Simulation summary

Task: estimate the LDA on r2SCAN+rVV10 geometries result for a shorted capacitor of polar (Pca21) HfO2 (001) between Ta(110) electrodes (8 cation planes thick, bcc Ta strained to fit the film, abrupt single-domain model, polarization counted from cubic fluorite) (remark: not checked against measurements).
Answer: out-of-plane electric field in the film (negative if it opposes the polarization) 3.8 MV/cm

Q: What does CCSD(T)//ωB97X-D3(BJ) give for gaseous Ge(NHMe)(NEtMe) (name: (ethylmethylamido)(methylamido)germanium) (remark: not checked against measurements; the ion is at best metastable)?
A: The adiabatic electron affinity is -0.17 eV and the anion vertical detachment energy is 0.37 eV.

Task: estimate the DD-r2SCAN result for a nearest-neighbor Al(Si)–Li(i) pair in α-quartz SiO2 (space group P3_221, No. 154) (minimum-energy configuration at every charge state) (remark: the supercell may bias an open shell's anisotropy; not checked against measurements).
Answer: lowest principal value of the elastic dipole (positive if it expands the crystal) (charge +1, Fermi level at the valence band top) -0.8 eV, middle principal value of the elastic dipole (positive if it expands the crystal) (charge +1, Fermi level at the valence band top) 3.4 eV and highest principal value of the elastic dipole (positive if it expands the crystal) (charge +1, Fermi level at the valence band top) 5.4 eV

Task: estimate the binary-encounter-Bethe (BEB) theory on G0W0 levels//ωB97X-D3(BJ) result for gaseous SeCl(NiPr2) (name: chloro(diisopropylamido)selenium) (remark: not checked against measurements).
Answer: electron energy at the peak of the ionization cross section 70 eV

Task: estimate the r2SCAN+rVV10 + transition-state theory with a kT/h prefactor result for a Ga dangling bond (backed by two As and one O) near the interface of Al2O3 on cation-terminated In0.5Ga0.5As(001) (0.5 Å into the In0.5Ga0.5As from interface 2, the lower cation-terminated (001) face of In0.5Ga0.5As against Al2O3, total charge 0, reaction: among the atoms of Ga-H + H′2, a step that breaks In-H and H-H and forms Ga-H, In-O and H-H) (remark: one path at one site in one model; a more direct path may be much lower; not checked against measurements).
Answer: log10 of the zero-point-corrected reverse rate per second (at 125 °C) 4.5 and log10 of the zero-point-corrected reverse rate per second (at 400 °C) 8.2

Task: estimate the transition-state theory on rev-vdW-DF2//r2SCAN+rVV10 result for the reaction O-H* + TiF4 → O-TiF3* + HF (first ligand exchange) on hydroxylated m-HfO2(-111) (2.3 terminal OH nm⁻², 2.3 bridging OH nm⁻²) (periodic cell with a 1.31 nm² cross section) (remark: r2SCAN+rVV10 missed its lab check on barriers; the products lie above the transition state).
Answer: log10 of the rate constant of crossing the barrier in s⁻¹ (from the adsorbed state, 100 °C) 2.1, log10 of the rate constant of crossing the barrier in s⁻¹ (from the adsorbed state, 200 °C) 4.4, log10 of the rate constant of crossing the barrier in s⁻¹ (from the adsorbed state, 300 °C) 5.9 and log10 of the rate constant of crossing the barrier in s⁻¹ (from the adsorbed state, 400 °C) 6.9

Q: What does r2SCAN+rVV10 give for an Al atom (in C4H10AlO4; bonded to O and C, and to 3 O of the surface) of the adsorbed product of the step O-AlMe(OiPr)* + O3 → O-AlMe(OCMe2-OOOH)* (earlier: AlMe2(OiPr) monomer binds at O-H and loses Me as CH4) on hydroxyl-covered (0001) face of alpha-Al2O3 bearing 15.3 bridged OH groups per square nanometre (adsorbed at an areal density of 0.73/nm²) (remark: the product may have lower forms)?
A: The bond length Al-O is 1.84 Å, the bond length Al-C is 1.97 Å, the shortest bond length Al-O (to the surface) is 1.77 Å, the longest bond length Al-O (to the surface) is 2.14 Å and the height above the adsorbate-free surface's top heavy atom is 1.3 Å.

Q: What does HSE06 give for As on Ge's site next to P on Ge's site in diamond-cubic Ge (space group Fd-3m) (net spin 0 μB at charge +2 and 1 μB at charge +1) (remark: the pair isn't bound at some charges; from an extrapolated curve; such barriers missed their lab check, and real ones can be far lower)?
A: The classical capture barrier from the configuration-coordinate curves (electron capture at charge +2) is 0.24 eV, the Marcus capture barrier (electron capture at charge +2) is 0.08 eV and the Marcus capture barrier (hole capture at charge +1) is 0.00 eV.